| Formula | Symmetry | Functional | CIELAB lightness L* | CIELAB a* | CIE b* | C* |
|---|---|---|---|---|---|---|
| tetragonal Zr3Ni2Ru | #123 | r2SCAN | 74 | 3 | 3 | 4 |
| Y2NiRhAl | Imm2 | r2SCAN | 76 | 3 | 0.00 | 3 |
| monoclinic ScGeTe3 | #11 | r²SCAN+rVV10 | 72 | -1 | -2 | 2 |
| tetragonal Ga2GePo | #122 | r²SCAN+rVV10 | 71 | 3 | 2 | 3 |
| tetragonal Sr2Ni4InAs3 | #115 | r2SCAN | 73 | 2 | 19 | 19 |
| ZnSb | Imm2 | r²SCAN+rVV10 | 72 | 4 | 5 | 6 |
| orthorhombic Ca6RhAg5 | #65 | r2SCAN | 85 | -1 | 7 | 7 |
| monoclinic Rh7Al3 | #12 | r2SCAN | 84 | 0.00 | 0.00 | 0.00 |
| hexagonal LaMgAl4 | #191 | r2SCAN | 84 | 2 | 1 | 3 |
| V6CrSi | Amm2 | r2SCAN | 79 | 2 | 2 | 3 |
| SrPtAuBi2 | P21/m | r²SCAN+rVV10 | 76 | -2 | 4 | 4 |
| monoclinic Rh2SbTe3 | #6 | r2SCAN | 75 | -1 | -3 | 4 |